formula, space group, theory, formation energy from the elements [eV atom⁻¹], experiment
Ho4B2O9, P1, GGA-PBE, -3.25, -
cotunnite-type lead bromide, Pnma, optB86b-vdW, -0.93, formation enthalpy = -277.4 kJ/mol (298 K)
Sb₃AsTe₃, R3m, r2SCAN+rVV10, -0.07, -
Cs₃Sr₂MgBi₃, Cmme, r2SCAN+rVV10, -0.80, -
LaFeNi₈Zn₄, I4/mcm, r²SCAN, -0.23, -
Y₆Pd₂Al, Immm, GGA-PBE, -0.53, -
AgScSe₂, P-3m1, HSEsol, -1.30, -
CuFeGe2N4, Pc, HSE, -0.04, -
HfPdGa, Pnma, r²SCAN, -0.70, -
Pb₂MnNbO₆, P1, r2SCAN+U+rVV10, -2.11, -
W₆Co₆Be, R-3m, r²SCAN, 0.04, -
Ta₅NiP₂, Ima2, r²SCAN, -0.69, -
Ra₂TiReO₆, C2, r2SCAN+U, -2.79, -
LiAl2B2, P3m1, GGA-PBE, -0.07, -
CdIr3Sb3S5, R3, r2SCAN+rVV10, -0.33, -
silver metavanadate, Cmme, GGA-PBE, -1.70, -
ScBe3B2, P6/mmm, r²SCAN, -0.09, -
Ta4Co3Sn4, P-43m, r²SCAN, 0.00, -
Na₄Al₃Ge₃O₁₂Br sodalite, -, r²SCAN, -2.40, -
Yb₂(BO₃)F, Amm2, r²SCAN, -3.15, -
LaGdI6, R3, r²SCAN, -1.69, -
TaO₂Cl₂, C2/c, r2SCAN+rVV10, -2.18, -
NiSiTe, P2₁/c, r²SCAN, -0.17, -
Pt₄S₃Br₂, I-4m2, HSE06+D3, -0.47, -
rhombohedral lead metaniobate, R3m, HSE, -2.44, -
Sn3S13, P21/m, r2SCAN+rVV10, -0.27, -
V₃Rh, Pm-3n, GGA-PBE, -0.33, -
Cs₂TcI₅, P4/mmm, r2SCAN+rVV10, -0.97, -
BeSb₂, I4₁/amd, r²SCAN, -0.01, -
Pd₄Sn₇Bi, R3m, r²SCAN, -0.31, -
Fe₂IrP, I-4, r²SCAN, -0.20, -
BaCo₃O₄, Pmm2, r2SCAN+U, -1.56, -